## Zr$_4$InGeN$_2$ (space group P$\bar{6}$m2), (11$\bar{2}$0) surface plane, 6.5 Å slab
HISS results
E$_{vac}$ − E$_F$: 3.35 eV

## HfNbSn$_2$S$_8$ (space group Pm), two-dimensional crystal, 2-layer
LDA results
remark: doubtful
E$_{vac}$ − E$_F$: 5.95 eV

## Y$_2$Pt$_2$In$_3$ (space group C2/m), (110) surface plane, 11.9 Å slab
r²SCAN+SOC results
E$_{vac}$ − E$_F$: 3.46 eV

## TaW$_2$S$_4$Se$_2$ (space group Cm), two-dimensional crystal, 2-layer
r²SCAN+D3(BJ) results
remark: doubtful
E$_{vac}$ − E$_F$: 5.50 eV

## Co$_3$PdNi$_6$ (space group P2$_1$/m), (010) surface plane, 7.0 Å slab
AM05 results
E$_{vac}$ − E$_F$: 4.47 eV

## PtCu$_3$ (space group R$\bar{3}$m), (11$\bar{2}$0) surface plane, 6.6 Å slab
r²SCAN results
E$_{vac}$ − E$_F$: 4.57 eV

## Mg$_4$Au$_3$Cu (space group R$\bar{3}$m), (11$\bar{2}$0) surface plane, 6.8 Å slab
PBEsol results
E$_{vac}$ − E$_F$: 4.04 eV

## Pt2Sn5, (10-11) film, about 8 Å thick
r²SCAN results
E$_{vac}$ − E$_F$: 4.31 eV

## IrCo$_2$ (space group C2/m), (001) surface plane, 17.5 Å slab
GAM results
remark: doubtful
E$_{vac}$ − E$_F$: 4.90 eV

## TiNbWAl (space group F$\bar{4}$3m), (110) surface plane, 9.0 Å slab
PBEsol results
E$_{vac}$ − E$_F$: 4.55 eV

## TaIr$_5$ (space group Cmmm), (100) surface plane, 5.8 Å slab
BLYP results
E$_{vac}$ − E$_F$: 4.24 eV

## PtCuAl$_4$ (space group C2/m), (100) surface plane, 20.2 Å slab
r²SCAN+D3(BJ)-ATM results
E$_{vac}$ − E$_F$: 4.23 eV